Simulation summary

## Co<sub>3</sub>NiAl<sub>4</sub> [P4/mmm], neutral aluminum vacancy (V<sub>Al</sub>) (next to 8 Co), 32-atom supercell
HSE06 hybrid DFT results
remark: doubtful
total magnetic moment per cell: 4.024 μ_B

## CsLi<sub>2</sub>Sb [Pmmn], antimony-site tin (Sn<sub>Sb</sub>), sublattice concentration 1/8
mBJ results
total magnetic moment per cell: 1 μ_B
largest atomic spin magnetic moment: 0.365 μ_B

## pyrite-type zinc peroxide, zinc-site aluminum (Al<sub>Zn</sub>), sublattice concentration 1/16
r2SCAN meta-GGA results
total magnetic moment per cell: 1 μ_B
largest atomic spin magnetic moment: 0.060 μ_B

## fluorite calcium fluoride, fluorine-site oxygen (O<sub>F</sub>), 12.5% O-doped
r2SCAN+D4 results
total magnetic moment per cell: 1 μ_B
largest atomic spin magnetic moment: 0.862 μ_B

## LuF3 [Pm-3m], neutral Lu vacancy, 32-atom cell
r2SCAN+D3(BJ) results
total magnetic moment per cell: 3 μ_B
largest atomic spin magnetic moment: 0.476 μ_B

## MgGeSn<sub>2</sub>O<sub>6</sub> [R3], tin-site gallium (Ga<sub>Sn</sub>) (site 2 of 2), sublattice concentration 1/8
PBEsol+SOC results
total magnetic moment per cell: 0.999 μ_B
largest atomic spin magnetic moment: 0.279 μ_B
largest absolute orbital contribution to an atom's magnetic moment: 0.000 μ_B

## CsLaPbF<sub>6</sub> [P3], neutral fluorine vacancy (V<sub>F</sub>) (4-fold site), 27-atom supercell
DFT-LDA results
total magnetic moment per cell: 1 μ_B
largest atomic spin magnetic moment: 0.550 μ_B

## ZrCrB [P4/nmm], neutral zirconium vacancy (V<sub>Zr</sub>), 24-atom supercell
optB88-vdW results
remark: doubtful
total magnetic moment per cell: 0.004 μ_B

## stannite copper zinc silicon sulfide, zinc-site gallium (Ga<sub>Zn</sub>), sublattice concentration 1/4
DD-RSH-CAM results
remark: doubtful
total magnetic moment per cell: 0.500 μ_B
largest atomic spin magnetic moment: 0.158 μ_B

## CuZn<sub>2</sub>AlS<sub>4</sub> [I-42m], aluminum-site germanium (Ge<sub>Al</sub>), sublattice concentration 1/5
DFT (PBEsol) results
total magnetic moment per cell: 0.926 μ_B
largest atomic spin magnetic moment: 0.153 μ_B

## CaHfSiO5 [C2/c], Lu substituting for Ca, 25% Lu
DD-r2SCANH results
remark: doubtful
total magnetic moment per cell: 0.250 μ_B
largest atomic spin magnetic moment: 0.067 μ_B

## In3Ga2N5 [Cm], Si substituting for N (site 2 of 5), 1 in 15
PBEsol+D3 results
remark: doubtful: the moment doesn't fit the electron count, so bands are partly filled on this k-mesh
total magnetic moment per cell: 0.688 μ_B
largest atomic spin magnetic moment: 0.117 μ_B

## Mg<sub>3</sub>ZnO<sub>4</sub> [Cm], magnesium-site sodium (Na<sub>Mg</sub>) (site 1 of 3), sublattice concentration 1/12
r2SCAN+D3(BJ) results
total magnetic moment per cell: 1 μ_B
largest atomic spin magnetic moment: 0.257 μ_B

## Sb<sub>4</sub>Te<sub>3</sub> [R-3m], antimony-site titanium (Ti<sub>Sb</sub>) (6-fold site), sublattice concentration 1/16
SCAN+rVV10 results
total magnetic moment per cell: 1.001 μ_B
largest atomic spin magnetic moment: 0.972 μ_B

## BaH<sub>2</sub>Sn<sub>2</sub>O<sub>4</sub> [P2<sub>1</sub>/m], barium-site lanthanum (La<sub>Ba</sub>), sublattice concentration 1/4
GAM results
remark: doubtful: the moment doesn't fit the electron count, so bands are partly filled on this k-mesh
total magnetic moment per cell: 0.696 μ_B
largest atomic spin magnetic moment: 0.127 μ_B

## tristrontium silicate [I4/mcm], strontium-site potassium (K<sub>Sr</sub>) (8-fold site), sublattice concentration 1/12
DFT (PBEsol) results
total magnetic moment per cell: 1 μ_B
largest atomic spin magnetic moment: 0.268 μ_B